[r2SCAN+U] eldfellite-type NaV(SO₄)₂: magnetic moment = 0.0 Bohr magnetons per atom
[r2SCAN+rVV10] Cr1 Ga2 S4 (P1̄): magnetic moment = 0.0 Bohr magnetons per atom
[r2SCAN+U] BiMn2O2(AsO4) (Pnma): magnetic moment = 0.0 Bohr magnetons per atom
[r2SCAN meta-GGA] Cu3 La4 Mo1 O12 (P2₁/m): magnetic moment = 0.0 Bohr magnetons per atom
[r2SCAN+U] LiCaNiF6 (P-31c): magnetic moment = 0.0 Bohr magnetons per atom
[r2SCAN meta-GGA] Ca1 O6 Rh1 Sr3 (R3̄c): magnetic moment = 0.1 Bohr magnetons per atom
[r2SCAN+U] Cu1 Ni3 O4 (Cmmm): magnetic moment = 0.0 Bohr magnetons per atom
[r2SCAN+U] Ca1 Mn1 O6 Si2 (C2/c): magnetic moment = 0.0 Bohr magnetons per atom
[r2SCAN+U] spiroffite-type Co₂Te₃O₈: magnetic moment = 0.0 Bohr magnetons per atom
[r2SCAN meta-GGA] Ag2 F7 Zn2 (Fd3̄m): magnetic moment = 0.1 Bohr magnetons per atom
[r2SCAN+U] Mg1 Mo2 O4 (Fd3̄m): magnetic moment = 0.0 Bohr magnetons per atom
[r2SCAN+rVV10] 4Hb-TaS₂: magnetic moment = 0.0 Bohr magnetons per atom